DFT results

Mg4As2Te in I-4m2 by r2SCAN meta-GGA => shear modulus G 25 GPa, E 63 GPa
Ta11W5Bi in P4/nmm by r2SCAN+rVV10 => formation enthalpy -0.04 eV/atom
KBa3MgTa3N8 in P21/c by r2SCAN meta-GGA => V/N 18.3 Å³/atom
(10-10) Y2AuAlO5 surface in P31m by r2SCAN meta-GGA => VBM depth below vacuum 4.50 eV
Zn16Ge15Sb32Po in P-4 by HSEsol => calculated energy gap 0.18 eV
LiCa7Fe8Te8O48 in P1 by r2SCAN+U (remark: the magnetic order is undecided) => net spin moment 0.43 μ_B/atom
Cu2Al2TeS3 in C2 by DD-RSH-CAM with spin-orbit coupling => calculated energy gap 2.88 eV
Al2SnS4 in P43212 by r2SCAN+rVV10 => V/N 23.1 Å³/atom
Ni4Pd2In2N in I4/mmm by r2SCAN meta-GGA => formation enthalpy -0.21 eV/atom
CsIn4As3Se2 in P-4m2 by r2SCAN+rVV10 => shear modulus G 22 GPa, E 56 GPa
(11-20) Y3Zr2Sn3 surface in P63/mcm by r2SCAN meta-GGA (remark: on the Sn side of (11−20), C next to Zr, H to Y and Zr) => energy of dissociatively adsorbed CH4 with adjacent fragments, using the r²SCAN functional -2.02 eV
Ag6VCl8 in Fm-3m by r2SCAN+rVV10 => formation enthalpy -0.88 eV/atom
(101) Ba2PtScO3 surface in P4/nmm by r2SCAN meta-GGA => work function 1.87 eV
ZnAlPS in Pca21 by HSE06 hybrid DFT => calculated energy gap 3.41 eV
(211) PaCoSi surface in Pnma, nonmagnetic calculation by r2SCAN meta-GGA => E_surf 1.49 J m-2
copper(I) hexafluorophosphate in R-3 by r2SCAN meta-GGA => optical dielectric constant calculated with r2SCAN 2.24
NiFeTi3Mo17S39 in P1 by r2SCAN meta-GGA (remark: the magnetic order is undecided) => largest atomic magnetic moment 3.27 μ_B, magnetization 0.05 T, modulus of the electron spin polarization P(EF) 20 %, energy change from FM to the most stable non-FM ordering 0.0 meV per magnetic atom
LiGd2SiB3O10 in Pc by r2SCAN+U ΔSCF, scaled to measurement => estimated lowest 4f→5d absorption energy of Ce³⁺ 3.41 eV
Sc4Hf3ZrFe16 in Cmm2 by r2SCAN meta-GGA => V/N 14.6 Å³/atom
Nb3Al2C2 in I4/mmm by r2SCAN meta-GGA => ρ 6.15 g/cc, ΔE vs. competing phases 212 meV/atom, cohesive energy 6.36 eV/atom, total DOS at the Fermi energy 0.48 per eV per atom
As2S9 in R32 by r2SCAN+rVV10 => mh* along the lightest direction 1.83 mₑ, maximum eigenvalue of the hole effective-mass tensor 6.73 mₑ, energy separation between the VBM and the opposite-spin valence band edge 0.00 eV, splitting between the top two valence bands at the VBM 0.46 eV
Ba3AuO4 in I4/mmm, neutral v_O by r2SCAN+rVV10 => M_tot(with vacancy) − M_tot(pristine) 0.00 μ_B
Ti10NbV17S48 in C2/m by r2SCAN meta-GGA (remark: the magnetic order is undecided) => energy change from FM to the most stable non-FM ordering 2 meV per magnetic atom
GdY17Ga6O36 in P1 by r2SCAN meta-GGA => V/N 13.3 Å³/atom